Simulation summary

Within DD-r2SCAN, a complex of Hf on the In site and W on the In site in InGaZnO4 (indium gallium zinc oxide) (space group P2/m) (with its cations ordered, on the In site with 6 O neighbours at a mean 2.19 Å and the In site with 6 O neighbours at a mean 2.19 Å, net spin 1 μB at charge +3 and 2 μB at charge +2, in a metastable form at charge +2) (remark: the pair isn't bound at some charges; such barriers missed their lab check, and real ones can be far lower) is found to have a Marcus-theory energy barrier to electron capture, initial charge +3 of 0.00 eV and a Marcus barrier for hole capture in charge state +2 of 0.86 eV.